DFT results

With HSE06, we obtain for the S-Sn pair (S_O–Sn_Hf) in m-hafnium oxide (energetically preferred configuration in each charge state) (remark: its two charges lie on unlike sites or axes; not checked against measurements) an ε(0/-2) − E_VBM at ΔV/V = -1.5% (hydrostatic) of 4.695 eV, an ε(0/-2) − E_VBM at ΔV/V = +1.5% (hydrostatic) of 4.510 eV, a Fermi level above EV at which the stable charge state changes between 0 and -2, with -2% biaxial strain in the (001) plane of 4.934 eV, a Fermi level above EV at which the stable charge state changes between 0 and -2, with +2% biaxial strain in the (001) plane of 4.271 eV, a CTL (0/-2) referenced to the valence band edge at -1% strain, uniaxial loading along [100] of 4.654 eV and a CTL (0/-2) referenced to the valence band edge at +1% strain, uniaxial loading along [100] of 4.531 eV.